Calculated properties

In and Gd co-doped wurtzite AlN (12.5% and 12.5% of cation sites, respectively) (zero stress, single Al36In6Gd6N48 SQS, monodomain state) was studied in r2SCAN meta-GGA (remark: the same calculation in r2SCAN+rVV10 missed its lab check), where its 33 component of the piezoelectric strain tensor d equals 7.8 pm/V, its 31 component of the piezoelectric strain tensor d equals -3.4 pm/V, its 15 component of the piezoelectric strain tensor d equals -4.4 pm/V and its d33,f of a substrate-clamped film along the c axis equals 5.19 pm/V. Within r2SCAN meta-GGA, orthorhombic Pca21 HfO2 in which Y atoms clustered next to one another take 12.5% of the metal sites and 3.12% of the O atoms are removed to balance the charge (mechanically free, Hf28Y4O62 cell, monodomain, long axis as 1, polarization as 3, sign of P taken from the fluorite reference) (remark: not checked against measurements; functionals disagree widely) is found to have a 33 component of the piezoelectric strain tensor d of 3.0 pm/V and a d33,f of a substrate-clamped film along the c axis of 1.88 pm/V. orthorhombic (oIII, Pca2_1) Hf0.5Zr0.5O2 with 6.25% of its oxygen sites left vacant without charge compensation (σ = 0, Hf16Zr16O60 SQS (one configuration), monodomain, direction 1 = longest axis, direction 3 = +P defined from the fluorite structure) was studied in r2SCAN+rVV10 (remark: not checked against measurements), where its 33 component of the piezoelectric strain tensor d equals -6.2 pm/V, its 31 component of the piezoelectric strain tensor d equals -0.9 pm/V, its 32 component of the piezoelectric strain tensor d equals -1.9 pm/V, its 15 component of the piezoelectric strain tensor d equals -2.0 pm/V, its 24 component of the piezoelectric strain tensor d equals 7.2 pm/V and its d33,f of a substrate-clamped film along the c axis equals -7.18 pm/V. Within r2SCAN meta-GGA, wurtzite Ga0.75Sc0.25N doped with 16.7% Gd on the cation sites (zero stress, single Ga28Sc12Gd8N48 SQS, monodomain state) (remark: the same calculation in r2SCAN+rVV10 missed its lab check) is found to have a 33 component of the piezoelectric strain tensor d of 19.3 pm/V, a 31 component of the piezoelectric strain tensor d of -7.6 pm/V, a 15 component of the piezoelectric strain tensor d of -3.9 pm/V and a d33,f of a substrate-clamped film along the c axis of 10.21 pm/V. charge-compensated Y/Ce co-doped polar orthorhombic Hf0.5Zr0.5O2 (Pca2_1) with Y on 12.5% and Ce on 6.25% of cation sites and vacancies on 3.12% of O sites (σ = 0, Hf13Zr13Y4Ce2O62 SQS (one configuration), monodomain, direction 1 = longest axis, direction 3 = +P defined from the fluorite structure) was studied in DFT (PBEsol) (remark: not checked against measurements; the polar phase is strongly distorted; a more distorted form of the stress-free polar phase is lower; functionals disagree widely), where its 33 component of the piezoelectric strain tensor d equals -1.5 pm/V and its d33,f of a substrate-clamped film along the c axis equals -0.88 pm/V. wurtzite GaN with Gd on 16.7% of the cation sites (stress-free, one quasi-random Ga40Gd8N48 cell, single domain) was studied in DFT (PBEsol) (remark: the same calculation in r2SCAN+rVV10 missed its lab check), where its 33 component of the piezoelectric strain tensor d equals 7.1 pm/V, its 31 component of the piezoelectric strain tensor d equals -3.3 pm/V, its 15 component of the piezoelectric strain tensor d equals -4.7 pm/V and its d33,f of a substrate-clamped film along the c axis equals 4.43 pm/V. the polar Pca2₁ phase of HfO2 with 18.8 cat.% Nd and compensating vacancies on 4.69% of O sites (σ = 0, Hf26Nd6O61 SQS (one configuration), monodomain, direction 1 = longest axis, direction 3 = +P defined from the fluorite structure) was studied in DFT-LDA (remark: not checked against measurements; the polar phase is strongly distorted), where its 33 component of the piezoelectric strain tensor d equals -2.0 pm/V, its 31 component of the piezoelectric strain tensor d equals -0.7 pm/V, its 32 component of the piezoelectric strain tensor d equals -0.3 pm/V, its 15 component of the piezoelectric strain tensor d equals 2.0 pm/V, its 24 component of the piezoelectric strain tensor d equals 6.3 pm/V and its d33,f of a substrate-clamped film along the c axis equals -2.33 pm/V. wurtzite GaN:Ti with 18.8% cation-site substitution and 6.25% of cation sites vacant for charge compensation (zero stress, single Ga36Ti9N48 SQS, monodomain state) was studied in r2SCAN meta-GGA (remark: the same calculation in r2SCAN+rVV10 missed its lab check), where its 33 component of the piezoelectric strain tensor d equals 4.5 pm/V, its 31 component of the piezoelectric strain tensor d equals -1.7 pm/V, its 15 component of the piezoelectric strain tensor d equals -1.8 pm/V and its d33,f of a substrate-clamped film along the c axis equals 3.39 pm/V. Within r2SCAN meta-GGA, wurtzite AlN (stress-free, single domain) is found to have a 33 component of the piezoelectric strain tensor d of 4.9 pm/V, a 31 component of the piezoelectric strain tensor d of -2.0 pm/V, a 15 component of the piezoelectric strain tensor d of -2.4 pm/V and a d33,f of a substrate-clamped film along the c axis of 3.81 pm/V. Within r2SCAN meta-GGA, wurtzite ZnO doped with 50% Cd on the cation sites (zero stress, single Zn24Cd24O48 SQS, monodomain state) (remark: the same calculation in r2SCAN+rVV10 missed its lab check; the gap is narrow, which makes responses unsure) is found to have a 33 component of the piezoelectric strain tensor d of 26.9 pm/V, a 31 component of the piezoelectric strain tensor d of -12.1 pm/V, a 15 component of the piezoelectric strain tensor d of -19.8 pm/V and a d33,f of a substrate-clamped film along the c axis of 10.30 pm/V. Within r2SCAN+rVV10, the polar Pca2₁ phase of Hf0.5Zr0.5O2 with 6.25 cat.% Cr and compensating vacancies on 1.56% of O sites (σ = 0, Hf15Zr15Cr2O63 SQS (one configuration), monodomain, direction 1 = longest axis, direction 3 = +P defined from the fluorite structure) (remark: not checked against measurements) is found to have a 33 component of the piezoelectric strain tensor d of -3.1 pm/V, a 31 component of the piezoelectric strain tensor d of -2.1 pm/V, a 32 component of the piezoelectric strain tensor d of -1.8 pm/V, a 15 component of the piezoelectric strain tensor d of -2.8 pm/V, a 24 component of the piezoelectric strain tensor d of 6.6 pm/V and a d33,f of a substrate-clamped film along the c axis of -4.33 pm/V. Within HSE06 hybrid DFT, the polar Pca2₁ phase of ZrO2 with 6.25 cat.% Cd and compensating vacancies on 3.12% of O sites (σ = 0, Zr30Cd2O62 SQS (one configuration), monodomain, direction 1 = longest axis, direction 3 = +P defined from the fluorite structure) (remark: not checked against measurements) is found to have a 33 component of the piezoelectric strain tensor d of -0.7 pm/V, a 31 component of the piezoelectric strain tensor d of -3.0 pm/V, a 32 component of the piezoelectric strain tensor d of -3.1 pm/V, a 15 component of the piezoelectric strain tensor d of -3.0 pm/V, a 24 component of the piezoelectric strain tensor d of 6.8 pm/V and a d33,f of a substrate-clamped film along the c axis of -2.57 pm/V.